Simulation summary

formula  space group  case  experimental value  method  result
GeIn2Te4  -  sheet  -  DFT-r2SCAN  unit cell dimension a 4.254 Å; thickness between the outermost atoms 10.37 Å
CaCu5-type Cu5La  P6/mmm  Y_{La} center, substitution level 1/6  -  DFT-PBE  unit cell dimension a 5.177 Å; c 4.133 Å; average bond length at the dopant site (18 nearest neighbors) 3.170 Å; ΔV/V (per-atom volumes) -1.090 %
LiB4Ge  Pmmm  Pb_{Li} center, substitution level 1/4  -  DFT-PBE  unit cell dimension a 3.030 Å; length of lattice vector b 3.863 Å; c 5.257 Å; average bond length at the dopant site (12 nearest neighbors) 2.782 Å; ΔV/V (per-atom volumes) 7.565 %
In3SbPAs  P3m1  -  -  DFT-PBE  unit cell dimension a 4.425 Å; c 10.88 Å; density 5.150 g/cm3; avg. NN distance rNN 2.666 Å; mean interatomic distance between phosphorus and its 4 nearest neighbouring atoms 2.644 Å; mean interatomic distance between antimony and its 4 nearest neighbouring atoms 2.808 Å
CaAgGaSb2  P3m1  In substituting for Ca, 1 in 6  -  DFT-PBEsol  unit cell dimension a 4.499 Å; c 7.412 Å; average bond length at the dopant site (12 nearest neighbors) 3.477 Å; ΔV/V (per-atom volumes) -0.464 %
SrBa3H6N2Se12  P-6  P_{Se} center (2-fold site), substitution level 1/12  -  DFT-r2SCAN  unit cell dimension a 8.529 Å; c 9.059 Å; mean separation between the doped site and its nearest neighbour (NN) 1.628 Å; ΔV/V (per-atom volumes) -0.043 %
Mo4S3Se5  P3m1  substitutional vanadium impurity at the molybdenum site (site 2 of 4), substitution level 1/12  -  r²SCAN+D3(BJ)  unit cell dimension a 3.254 Å; c 25.32 Å; average bond length at the dopant site (6 nearest neighbors) 2.416 Å; ΔV/V (per-atom volumes) -0.635 %
ScN  R-3m  O_{N} center, 12.5% O doping, +2% biaxial strain in the (111) plane  -  DFT-PBE  unit cell dimension a 3.259 Å; c 7.716 Å; average bond length at the dopant site (6 nearest neighbors) 2.310 Å; ΔV/V (per-atom volumes) -0.315 %
ZnZr2  I4/mmm  -  a = 3.3, c = 11.26 Å (MoSi2 type)  DFT-PBE  unit cell dimension a 3.288 Å; c 11.40 Å; density 6.678 g/cm3; avg. NN distance rNN 2.933 Å; minimum interatomic distance 2.933 Å
InCuSe2  R3m  I_{Se} center (next to 1 Cu and 3 In), doped with 7.14% iodine  -  DFT-PBE  unit cell dimension a 4.195 Å; c 20.58 Å; average bond length at the dopant site (4 nearest neighbors) 3.022 Å; ΔV/V (per-atom volumes) 2.739 %
VTaO5  Pnma  Sn_{Ta} center, substitution level 1/4  -  DFT-PBEsol  unit cell dimension a 11.97 Å; length of lattice vector b 5.576 Å; c 7.016 Å; average bond length at the dopant site (6 nearest neighbors) 2.034 Å; ΔV/V (per-atom volumes) 1.261 %
Zn2CdSe3  P3m1  Bi_{Se} center (next to 3 Cd and 1 Zn), substitution level 1/12  -  DFT (LDA)  unit cell dimension a 4.029 Å; c 10.23 Å; average bond length at the dopant site (4 nearest neighbors) 2.715 Å; ΔV/V (per-atom volumes) 2.048 %
HgCd3Te4  P-43m  S_{Te} center, substitution level 1/16  -  DFT-PBEsol  unit cell dimension a 6.457 Å; average bond length at the dopant site (4 nearest neighbors) 2.577 Å; ΔV/V (per-atom volumes) -1.869 %
WSSe  -  sheet  -  DFT-PBEsol  unit cell dimension a 3.208 Å; avg. NN distance rNN 2.443 Å; thickness between the outermost atoms 3.243 Å; mean interatomic distance between tungsten and its 6 nearest neighbouring atoms 2.463 Å
WNbO4  P-42_1m  -  -  DFT-r2SCAN  unit cell dimension a 4.933 Å; c 5.692 Å; density 8.171 g/cm3; avg. NN distance rNN 2.000 Å; mean interatomic distance between niobium and its 6 nearest neighbouring atoms 2.080 Å
ZrGe3O8  Pmmm  -  -  DFT-PBEsol  unit cell dimension a 2.970 Å; length of lattice vector b 6.429 Å; c 6.492 Å